DFT results

AuZr2HfN in P4/mmm, No. 123 was studied in DFT (r2SCAN), where its mean atomic volume equals 17.3 Å^3/atom.
Within r²SCAN+U, V2InCs2F7 in I4/mmm, No. 139 is found to have a ΔEf of -2.80 eV atom⁻¹.
Mo5Nb6Ta in Cmmm, No. 65 was studied in DFT (r2SCAN), where its spectral reflectance R(λ) at 450 nm equals 58 %, its spectral reflectance R(λ) at 550 nm equals 56 %, its spectral reflectance R(λ) at 633 nm equals 58 % and its spectral reflectance R(λ) at 650 nm equals 59 %.
PtCa3Sr in C2, No. 5 was studied in DFT (r2SCAN), where its density of electronic states at εF equals 0.56 per eV per atom.
The 119Sn Mössbauer spectrum of Pd5AlSn in P4/mmm was studied in DFT (r2SCAN), where its δIS (Sn, rel. to CaSnO3 or SnO2) equals 1.68 mm/s, its ΔEQ(Sn) equals 0.74 mm/s, its electric field gradient Vzz at Sn equals -8.98 ×10²¹ V/m² and its electric field gradient asymmetry η at the tin nucleus equals 0.00.
V2As in Cmce was studied in DFT (r2SCAN), where its magnetic moment per atom equals 0.00 Bohr magnetons per atom.
Within r²SCAN + spin-orbit coupling, WLaO4Cl in Pnma, No. 62 is found to have a valence-band spin-splitting energy of 0.00 meV, a linear-in-k valence-band spin-splitting parameter of 0.00 eV Å, a magnitude of the conduction-band spin splitting of 0.00 meV and a conduction band spin splitting parameter αc of 0.00 eV Å.
Be5Pd in F-43m, No. 216 was studied in DFT (r2SCAN), where its optical dielectric constant (real part, 633 nm) equals 7.2 and its imaginary permittivity ε″ at 633 nm equals 24.
Within r²SCAN+rVV10, C4H11N2O6P in P21, No. 4 is found to have a mean C Bader volume of 6.6 Å3, a mean H Bader volume of 4.2 Å3, a mean P Bader volume of 3.8 Å3, a mean O Bader volume of 18.1 Å3 and a mean N Bader volume of 13.8 Å3.
Within DFT (r2SCAN), PtPd3Ca4 in P4/mmm, No. 123 is found to have an optical dielectric constant (real part, 633 nm) of -12 and an imaginary permittivity ε″ at 633 nm of 9.8.
Within r²SCAN+U, Pb3Fe2(PO4)4 in P21/c is found to have an electric field gradient Vzz at Fe of -1.64 ×10²¹ V/m² and an electric field gradient asymmetry η at the iron nucleus of 0.19.
Within DFT (r2SCAN), RuCsP2O7 in C2, No. 5 is found to have a ΔEf of -2.04 eV atom⁻¹.